Calculated properties

crystal; system; functional; remark; stable charge state at the Si VBM [e]; equilibrium defect charge for the Fermi level at E_C of Si [e]
H interstitial near the Si(111) interface with SiO₂; 2.5 Å into the Si from interface 2, bonded to 2 Si at charge +1, bonded to 1 Si at charge -1; HISS; "one site in one model; shallow levels aren't counted"; 1; -1